First-principles data

1. bixbyite indium(III) oxide (No. 206), Fe-for-In substitution, charge +2, spin 3/2, on the In site with 6 O at a mean 2.18 Å, about S6 symmetry, nucleus: In with 6 O at 2.10 to 2.33 Å, 3.33 Å from the atom with the most spin, mean of 6 alike: PBEsol on HSE06 geometries (remark: the sign means little, as η is near 1) e²Qq/h of ¹¹⁵In 164 MHz
2. a-C:H (36 at.% H, C96H54), one Cl2 molecule, static geometry at the minimum-energy site of one simulation cell, centre 1.62 Å from the closest atom of the guest-free glass, closest contact Cl···H = 2.01 Å: r²SCAN+rVV10 (remark: the glass is a bond-switching model; for the intact gas, which may also react with the glass) net charge of the molecule from Bader analysis -0.22 e, length of the intramolecular bond (r_intra) 2.051 Å, greatest distance moved by any atom of the glass 0.77 Å, glass strain energy 0.77 eV
3. wurtzite GaN with In on 8.33% of the cation sites, (0001) film at +1% biaxial strain, one quasi-random Ga44In4N48 cell: r²SCAN+rVV10 average volume per cation 23.58 Å³, c/a ratio 1.603, u_avg (wurtzite internal parameter) 0.3796, average in-plane stress (positive = tensile, negative = compressive) 4.1 GPa
4. Pca2_1 ZrO2 (011) slab in vacuum (6 cation layers), c-axis polarization, 38 Å² cell, 3 H2O added to each surface, 1 H⁺ relocated from the positively poled to the negatively poled surface: PBEsol on r²SCAN+rVV10 geometries (remark: not checked against measurements; sensitive to the arrangement of H) vacuum-level shift on going from the negatively to the positively polarised face 0.23 eV
5. H2O* on ScSi(010) (Sc/Si termination, cell with c < a < b): optB88-vdW//rev-vdW-DF2 (remark: the same calculation in rev-vdW-DF2 missed its lab check on binding energies) ΔG_ads (harmonic approximation, 200 °C, 10 Pa) 0.19 eV, ΔG_ads (harmonic approximation, 300 °C, 10 Pa) 0.40 eV, ΔG_ads (harmonic approximation, 400 °C, 10 Pa) 0.61 eV
6. non-crystalline HfO2 with 6.7 surface OH groups per square nanometer, bis(ethylcyclopentadienyl)ruthenium adsorbed on a full inhibitor layer of aniline (bound by aniline + OH* → C6H6N* + H2O; 4.2 per nm²), less one molecule per cell,, 1.19 nm² slab cell, gas phase at 10 Pa: transition-state theory on rev-vdW-DF2//r²SCAN+rVV10 (remark: not checked against measurements; one patch of a glass that a learned potential made; with estimated vibrations) log10 of the fractional coverage of physisorbed or chemisorbed intact molecules in equilibrium with the gas at 250 °C, not counting reactions -8.6
7. a-InGaZnO4 obtained at a quenching rate of 270 K ps⁻¹, O atom (bonded to 2 Ga and 1 Zn; 2.93 Å from the defect) at interstitial H (charge +1; as a hydroxyl; nearest metals Ga at 2.5 Å, Zn at 2.5 Å, Ga at 2.7 Å, Ga at 3.4 Å and In at 3.4 Å): DFT (r2SCAN) (remark: such values missed their lab check; a learned potential made the glass; the sign means little, as η is near 1) C_Q(¹⁷O) 3.92 MHz, quadrupolar asymmetry parameter ηQ 0.90
8. the reaction cyclo[C(CC)CCHCHCH]* → cyclo[CCCHCHCH]* + C2* on Al/Ir-terminated IrAl(110): rev-vdW-DF2 (remark: a much lower path may exist) stretched C–C distance of the dissociating bond in the transition state 1.95 Å, magnitude of the TS imaginary frequency with the slab atoms held fixed 439 cm^-1, q_ads(TS), net Bader charge -2.19 e, ZPVE correction to the forward barrier height -0.06 eV
9. gaseous Ta(NEt)I3⁺, doublet, cation of: (ethylimido)triiodotantalum: ωB97X-D3(BJ) Hirshfeld atomic charge of Ta 0.49 e, Hirshfeld charge on the ethylimido ligand 0.15 e, algebraically smallest Hirshfeld charge of an individual iodine atom 0.09 e, max. Hirshfeld charge on one I atom 0.17 e, Hirshfeld spin population on the Ta atom 0.01, Hirshfeld spin population on the ethylimido ligand 0.75
10. interstitially O-doped Σ9 (114)[1-10] symmetric tilt GB of bcc Mo, 0 K tensile test normal to the grain boundary with no lateral cell relaxation, one O atom for every 0.21 nm² of boundary, 36-site bicrystal model measuring 4.5 Å in its narrowest direction with a boundary every 14 Å: DFT-PBEsol (remark: not checked against measurements) change in ideal tensile strength relative to the clean grain boundary -18.6 %
11. the reaction Ru(dmpd)* → Ru(CH3C(CH2)CC(CH2)CH3)* + H* on Ru(10-11), dmpd: 2,4-dimethylpentadienyl: optB88-vdW//rev-vdW-DF2 (remark: this method puts whole depositions too far uphill) energy change of the surface reaction, each species adsorbed on its own -0.03 eV
12. gas-phase electron-impact dissociative ionization ZnH(NiPr2) + e⁻ → H⁺ + Zn(NiPr2) + 2e⁻: ωB97M-V//ωB97X-D3(BJ) (remark: not checked against measurements) thermodynamic energy threshold E_thr at 0 K 17.00 eV
13. Mg_Zn defect near the interface between amorphous HfO2 and the amorphous InGaZn4O7 beneath it, 2.3 Å from interface 1 on the amorphous InGaZn4O7 side: hybrid DFT (HSE06) (remark: one site in one model; shallow levels aren't counted) most stable charge state over the full EF range of the a-InGaZn4O7 bandgap 0.00 e
14. Si-N bond breaking by acid hydrolysis (H3O⁺ in water, Si3N4 cluster model Si(NH2)2(OH)-NHSiH3), no further explicit waters, etchant at 1 mol/L, an alternative to the lowest path found, associative path: DLPNO-CCSD(T)/CBS//B3LYP-D4 plus ωB97M-V/SMD solvation (remark: this method missed its lab check; with so few waters the separated reactants lie too high, so the etchant seems too reactive; ωB97M-V's Si-N barriers are far below those from measured etch rates) Gibbs energy of activation at 25 °C taken as the largest increase from the reactants or any preceding minimum 137.9 kJ mol⁻¹
15. 4H-silicon carbide (No. 186), Ru-for-C substitution, 4H structure, k site of the C sublattice, charge state 0, n_def = 1e20 cm⁻³, isotropic average: r²SCAN + T-matrix and Boltzmann transport (remark: this method missed its lab check) phonon thermal conductivity at room temperature with mean free paths limited to 20 nm by boundary scattering 24.4 W/mK, phonon thermal conductivity at room temperature with mean free paths limited to 100 nm by boundary scattering 52.4 W/mK, phonon thermal conductivity at room temperature with mean free paths limited to 1000 nm by boundary scattering 89.1 W/mK
16. the reaction O3* → O2* + O* on Ir(211): harmonic transition-state theory on RPBE//rev-vdW-DF2 (remark: a stray imaginary mode, so a lower structure may lie near; it probably has a faster way to split; no saddle, as the path falls straight to the products) log10 of the forward rate constant in s⁻¹ at 200 °C 12.1, log10 of the forward rate constant in s⁻¹ at 300 °C 12.1, log10 of the forward rate constant in s⁻¹ at 400 °C 12.1
17. HCOOH on H-terminated Si0.5Ge0.5(100)-(2×1), with one H per dimer atom, adsorbed without dissociation, 0.82/nm²: RPBE-D3//r²SCAN+rVV10 (remark: not checked against measurements; one random arrangement of the alloy; at best metastable, as a reacted form is lower in r2SCAN+rVV10) ΔE_ads (negative means binding) -0.25 eV
18. In-Zn-O in the amorphous phase (In:Zn at. ratio 1:5), Zn atom (bonded to 4 O; 1.91 Å from the defect) at an O vacancy (charge +2; the missing O was bonded to 4 Zn; nearest metals Zn at 1.9 Å, Zn at 2.0 Å, Zn at 2.1 Å, Zn at 2.5 Å and Zn at 2.9 Å): DFT (r2SCAN) (remark: such values missed their lab check; a learned potential made the glass) ⁶⁷Zn quadrupole coupling constant (C_Q) 20.8 MHz, quadrupolar asymmetry parameter ηQ 0.88
19. 4-layer-thick WSe2 sheet with an AbA-BcB-CaC-AbA stacking arrangement, site order: bottom to top, uppercase = anion: DFT (LDA) (remark: not checked against measurements) electrostatic potential offset of layer 2 relative to layer 1 (averaged over each layer's atoms, layers labelled from the bottom) -52.0 mV, electrostatic potential offset of layer 3 relative to layer 2 (averaged over each layer's atoms, layers labelled from the bottom) -65.6 mV, electrostatic potential offset of layer 4 relative to layer 3 (averaged over each layer's atoms, layers labelled from the bottom) -78.0 mV
20. otherwise H-covered Ge(001)-2×1, reaction SiHCl3(g) → SiCl3* + H* (dissociative adsorption) at the two atoms of one dimer (bare Ge and bare Ge), 2.56 nm² cell: rev-vdW-DF2//r²SCAN+rVV10 (remark: r2SCAN+rVV10 missed its lab check on barriers) transition-state energy relative to the adsorbed state 0.62 eV, TS energy vs. separated reactants 0.25 eV, reverse barrier 1.76 eV, max(Ej − Ei) over all states i and later states j of the reaction path 0.62 eV
21. scandium-doped AlN, hexagonal BN-like polymorph with planarity enforced, 8.33% cation-site doping, film constrained in plane to the (0001) net of the wurtzite phase, equibiaxial strain -1%, alloy modeled by one Al44Sc4N48 SQS: DFT-PBEsol (remark: the same calculation in HSE06 missed its lab check) calculated band-gap energy (counting any defect levels) 2.54 eV
22. removal of one chlorine atom from an isolated ZrFCl3 molecule to leave ZrFCl2: ωB97M-V//ωB97X-D3(BJ) (remark: not checked against measurements) bond strength (BDE, 0 K) 4.91 eV
23. Al-terminated L12 Al3Sc(100) with 15.7 O atoms per nm², deposited at random and annealed, mean of 2 samples, 134 Å² surface cell: PBEsol + Boltzmann transport (remark: the same calculation in r2SCAN missed its lab check on pure metals) diffuse scattering fraction 1 - p (0 for specular scattering) 0.599, surface-scattering contribution to the resistivity–thickness product per surface, thick-film limit 15.94 μΩ cm nm
24. Sb_5 on the (101) surface of α-cristobalite SiO2 bearing 4.9 F atoms per nm², unreacted adsorbed state: DFT-PBEsol (remark: the same calculation in r2SCAN+rVV10 missed its lab check; the flat form isn't level) energy of the heaped or upright form less the flat-lying form -1.10 eV
25. GaP (gallium phosphide), Cu at an interstitial site: DD-RSH-CAM (remark: a lower state may be missing; this method missed its lab check) maximum stable charge state 1 e, q_min (lowest stable charge state) 0.00 e
26. amorphous oxide with a metal composition of In:Ga:Zn = 2:1:1, In atom (with a share of the trapped electrons; neighbours O at 2.16, 2.21, 2.22 and 2.34 Å; nearest metal In at 2.83 Å; 3.59 Å from the defect) at interstitial H (charge -1; as a hydroxyl; nearest metals Zn at 2.3 Å, In at 2.6 Å, In at 2.7 Å, In at 3.0 Å and In at 3.0 Å): HSE06 ΔSCF on r²SCAN geometries (remark: not checked against measurements; a learned potential made the glass; it may ionize in a larger cell; metals trap two of the electrons, and in HSE06 such forms are almost never as stable as charge +1; without the cell's charged background, about 0.2 eV higher per unit of positive charge) In 3d chemical shift in binding energy, referenced to the average of all In sites in the defect-free film -0.74 eV
27. tetragonal ZrO2:Ti (P42/nmc, Ti at 6.25% of cations), relaxed lattice parameters and positions (zero stress), one Zr30Ti2O64 SQS, no configurational averaging: r²SCAN+rVV10 crystallographic density 5.979 g cm⁻³
28. SiMe3Cl adsorbed on Si(111), with one H on each top Si atom, coverage 0.87 per nm², intact: HSE06-D3//r²SCAN+rVV10 (remark: not checked against measurements) ΔE_ads (negative means binding) -0.40 eV
29. an isolated pair of neutral P and Sc atoms, lowest electronic state found, head-on collision, by centre-of-mass energy: scalar-relativistic MP2 (remark: not checked against measurements) closest-approach distance at 1000 eV 0.4438 Å
30. an isolated pair of neutral Zn and Kr atoms, lowest electronic state found, head-on collision, by centre-of-mass energy: scalar-relativistic CCSD(T) (remark: not checked against measurements) closest-approach distance at 1000 eV 0.596 Å, closest-approach distance at 3000 eV 0.4141 Å
31. removal of one fluorine atom from an isolated RhF4 molecule to leave RhF3: ωB97M-V//ωB97X-D3(BJ) (remark: not checked against measurements) bond strength (BDE, 0 K) 2.54 eV
32. wet-etch step in which the Si-O bond of the SiGe oxide model Si(OH)3-OGe(OH)3 is acid-hydrolyzed with aqueous H3O⁺, associative attack at 1 molar etchant, with 3 more water molecules included explicitly: ωB97M-V/SMD//B3LYP-D4 (remark: this method missed its lab check; in ωB97M-V/SMD it lies below a neighboring minimum, so is no barrier from that side; probably too high, as the hydronium must stay beside the bond) relative Gibbs energy of TS2 (hydrogen transfer, 25 °C, separated reactants as zero) 73.6 kJ mol⁻¹, G(TS3, Si-O breaking) − ΣG(isolated reactants) at 25 °C 81.0 kJ mol⁻¹